Calculated properties

Formula, Case, Theory, Remark, Result
bare Ru(0001), "C atom (in C6H18N3Si; bonded to 3 H and N; C-N 1.45 Å) of reacted SiH(NMe2)3 (split into C6H18N3Si (on Ru) and H (on Ru)), coverage 0.99 per nm²", PBEsol ΔSCF on r2SCAN+rVV10 geometries, not checked against measurements; other products may be lower; the hole is probably overscreened in this small cell, "core-level C 1s binding-energy shift (relative to C bonded to 3 H and N in gaseous SiH(NMe2)3, after adding the adsorbate-free surface's work function) -0.53 eV"
clean m-HfO2(-111), "C atom (bonded to 3 H and N; C-N 1.45 Å; one of 9 alike) of intact adsorbed Ta(NMe2)5, adsorbed at an areal density of 0.76/nm²", PBEsol ΔSCF on r2SCAN+rVV10 geometries, "not checked against measurements; partly dissociated, with a bond stretched by over 18%", core-level C 1s binding-energy shift (relative to C bonded to 3 H and N in gaseous Ta(NMe2)5) 0.13 eV
α-cristobalite SiO2(101) with 4.9 Si-H sites per nm², "C atom (in C2H5O2; bonded to 3 H and C) of reacted acetic acid (turned into C2H5O2 (with H from the slab, on Si)), adsorbed at an areal density of 0.61/nm²", HSE06 ΔSCF on r2SCAN+rVV10 geometries, not checked against measurements; other products may be lower, core-level C 1s binding-energy shift (relative to C bonded to 3 H and C in gaseous AcOH) -1.10 eV
"hydroxylated anatase TiO2(001), with 4.7 terminal OH per nm²", "C atom (bonded to 3 H and C) of intact adsorbed MeCHO, coverage 0.78 per nm²", r2SCAN ΔSCF on r2SCAN+rVV10 geometries, "not checked against measurements; the real surface's full reconstruction is left out; at best metastable, as a reacted form is lower", core-level C 1s binding-energy shift (relative to C bonded to 3 H and C in gaseous MeCHO) -0.23 eV; initial-state part of the C 1s shift (relative to C bonded to 3 H and C in gaseous MeCHO) 0.96 eV; final-state (screening) part of the C 1s shift (relative to C bonded to 3 H and C in gaseous MeCHO) -1.19 eV
bare (0001)-oriented cobalt surface, "C atom (bonded to H and 2 C, and to Co of the surface; one of 2 alike) of intact adsorbed Mo(C6H6)2, adsorbed at an areal density of 1.19/nm²", r2SCAN ΔSCF on r2SCAN+rVV10 geometries, "not checked against measurements; partly dissociated, with a bond stretched by over 18%", "core-level C 1s binding-energy shift (relative to C bonded to H, 2 C and Mo in gaseous Mo(C6H6)2, after adding the adsorbate-free surface's work function) -1.21 eV; initial-state part of the C 1s shift (relative to C bonded to H, 2 C and Mo in gaseous Mo(C6H6)2, after adding the adsorbate-free surface's work function) 1.47 eV; final-state (screening) part of the C 1s shift (relative to C bonded to H, 2 C and Mo in gaseous Mo(C6H6)2, after adding the adsorbate-free surface's work function) -2.68 eV"
bare β-Si3N4(0001), "C atom (bonded to 3 H and C; 2.6 Å above the adsorbate-free surface's top heavy atom) of intact adsorbed AlEt3, coverage 0.67 per nm²", PBEsol ΔSCF on r2SCAN+rVV10 geometries, "not checked against measurements; the surface is metastable, as it has a lower form; at best metastable, as a reacted form is lower", core-level C 1s binding-energy shift (relative to C bonded to 3 H and C in gaseous AlEt3) 0.52 eV
bare (110)-oriented molybdenum surface, "C atom (bonded to 3 C and Ru) of intact adsorbed Ru(EtCp)2, adsorbed at an areal density of 0.89/nm²", RPBE ΔSCF on r2SCAN+rVV10 geometries, "not checked against measurements; partly dissociated, with a bond stretched by over 18%", "core-level C 1s binding-energy shift (relative to C bonded to 3 C and Ru in gaseous Ru(EtCp)2, after adding the adsorbate-free surface's work function) -0.65 eV"
hydroxylated bixbyite In2O3(111) surface with 3.4 bridging OH groups per nm², "C atom (in C4H10Ga; bonded to 3 H and C; one of 2 alike) of the adsorbed product of the step O-H* + GaEt3 → O-GaEt2* + C2H6, adsorbed at an areal density of 0.56/nm²", PBEsol ΔSCF on r2SCAN+rVV10 geometries, not checked against measurements; the product may have lower forms, core-level C 1s binding-energy shift (relative to C bonded to 3 H and C in gaseous GaEt3) -1.58 eV
bare (111)-oriented iridium surface, "C atom (bonded to 3 H and C; one of 9 alike) of intact adsorbed Ta(NtBu)(NEt2)3, adsorbed at an areal density of 0.63/nm²", r2SCAN ΔSCF on r2SCAN+rVV10 geometries, "not checked against measurements; a charge-transfer final state, so the main line may lie higher", "core-level C 1s binding-energy shift (relative to C bonded to 3 H and C in gaseous Ta(NtBu)(NEt2)3, a mean over 9 such atoms, after adding the adsorbate-free surface's work function) 0.39 eV; final-state (screening) part of the C 1s shift (relative to C bonded to 3 H and C in gaseous Ta(NtBu)(NEt2)3, a mean over 9 such atoms, after adding the adsorbate-free surface's work function) -1.61 eV"
bare (100)-oriented germanium surface with asymmetric dimers in a primitive (2×2) pattern, "C atom (bonded to H, 2 C and Hf; one of 5 alike) of intact adsorbed HfCp(NMe2)3, adsorbed at an areal density of 0.78/nm²", r2SCAN ΔSCF on r2SCAN+rVV10 geometries, "not checked against measurements; partly dissociated, with a bond stretched by over 18%; less sure, as electrons probably drifted into a level that the hole pulls down", "core-level C 1s binding-energy shift (relative to C bonded to H, 2 C and Hf in gaseous HfCp(NMe2)3) 0.21 eV; final-state (screening) part of the C 1s shift (relative to C bonded to H, 2 C and Hf in gaseous HfCp(NMe2)3) -1.49 eV"
bare (110) face of RuAl, "C atom (in C12H13Ru; bonded to 2 C and Ru, and to Ru of the surface) of reacted (benzene)(1,3-cyclohexadiene)ruthenium (split into C12H13Ru (on Al and Ru) and H (on Ru)), adsorbed at an areal density of 1.00/nm²", RPBE ΔSCF on r2SCAN+rVV10 geometries, not checked against measurements; other products may be lower, "core-level C 1s binding-energy shift (relative to C bonded to H, 2 C and Ru in gaseous Ru(C6H6)(chd), C-C 1.42 to 1.43 Å, C-Ru 2.13 Å, after adding the adsorbate-free surface's work function) -0.88 eV"
clean silicon (111) surface with its 2×2 adatom–rest-atom reconstruction, "C atom (in C2H5S; bonded to 3 H and C) of reacted EtSH (split into C2H5S (on Si) and H (on Si)), adsorbed at an areal density of 0.65/nm²", PBEsol ΔSCF on r2SCAN+rVV10 geometries, not checked against measurements; the real surface's full reconstruction is left out; other products may be lower, core-level C 1s binding-energy shift (relative to C bonded to 3 H and C in gaseous EtSH) -1.47 eV